Computed values

reaction Ru(chd)* + O* → Ru(cyclo[CH2CHCHCHCHCH])* + OH* on Ru(10-15), chd: 1,3-cyclohexadiene / r²SCAN+rVV10//rev-vdW-DF2 (remark: the same calculation in rev-vdW-DF2 missed its lab check; the barrier may be far too high, as the path may not begin at the reactant's lowest pose) / ΔE‡ from the separately adsorbed reactants 1.43 eV
the aqueous equilibrium [Ag(H2O)4]⁺ + NH3 ⇌ [Ag(NH3)(H2O)]⁺ + 3 H2O / PBE0-D3(BJ)/SMD//B3LYP-D4 with 12 explicit outer waters (remark: the same calculation in ωB97M-V/SMD missed its lab check; the method's mean absolute error on like measurements is 2.2 log units) / log10 of the stability constant at 25 °C 4.7
loss of H⁺ from H4P2O7 to give H3P2O7⁻ in water, ligand, in any protonation state: pyrophosphate / PBE0-D3(BJ)/SMD//B3LYP-D4 with no outer waters and a literature proton hydration energy (remark: the same calculation in ωB97M-V/SMD missed its lab check; the method's mean absolute error on like measurements is 3.8 log units) / −log K_a at 25 °C -0.9
gas-phase reaction Y(NH2)3 → Y(NH2)2 + NH2 / PBE0-D3(BJ) / Y-N bond length to the leaving ligand in the reactant 2.150 angstrom / total Wiberg-Mayer bond order to the dissociating ligand 0.96 / relaxed force constant of the breaking bond 230 N/m / q_Bader(leaving ligand) in the reactant -0.72 e / vertical electronic dissociation energy (unrelaxed fragments) 405 kJ/mol
single H atom adsorbed on clean AlN(10-10) / r²SCAN+rVV10 / minimum adatom–N distance in the ground-state adsorption geometry 1.02 angstrom / perpendicular height over the clean surface's highest atom, in the most favorable site 0.99 angstrom / atoms-in-molecules (AIM) charge at the lowest-energy site 0.35 e / abs(m_s) of the adatom from Hirshfeld partitioning, lowest-energy adsorption site 0.02 μ_B
gaseous Ti(OEt)⁺, triplet, cation of: ethoxotitanium / ωB97X-D3(BJ) / Hirshfeld charge q(Ti) 1.00 e / Hirshfeld partial charge of the ethoxo group 0.00 e / spin population (Hirshfeld) of the titanium atom 2.00 / net Hirshfeld spin of the OC2H5 fragment 0.00
the gas-phase ion-pair formation e⁻ + SnMe3(NH2) → SnMe2(NH2)⁺ + CH3⁻ + e⁻ / CCSD(T)//ωB97X-D3(BJ) (remark: not checked against measurements) / thermochemical threshold E_th(0 K) 9.05 eV
amorphous In-Ga-Zn oxide (In:Ga:Zn = 1:1:4), Ga atom (neighbours O at 1.80, 1.82 and 1.84 Å; H at 1.71 Å; nearest metal Zn at 2.89 Å; 1.71 Å from the defect) at an O vacancy holding one H (charge +1; as H on metal; the missing O was bonded to 1 Ga and 2 Zn; nearest metals Zn at 1.9 Å, Ga at 1.9 Å, Zn at 2.3 Å, Zn at 3.5 Å and In at 3.6 Å) / r²SCAN ΔSCF (remark: not checked against measurements; a learned potential made the glass; without the cell's charged background, about 0.2 eV higher per unit of positive charge) / ΔE_B(Ga 2p) with respect to the pristine-film Ga average 0.09 eV